[r2SCAN+SOC] In5Ga2Sn4 (C2/m): density of states within about 0.4 eV of the Fermi level = 0.439 states/eV per atom